Simulation summary

1. cubic perovskite MoBaO3 (Pm-3m), bands: r2scan, kelvin: 600: r²SCAN+DMFT on the frontier bands at 600 K, paramagnetic paramagnet's gap by DMFT on the frontier bands 0.0 eV
2. Mo2MgO4 (Fd-3m), bands: r2scan, kelvin: 600: r²SCAN+DMFT on the frontier bands at 600 K, paramagnetic paramagnet's gap by DMFT on the frontier bands 2.5 eV, paramagnet's lasting local moment along one axis by DMFT on the frontier bands 2.9 μB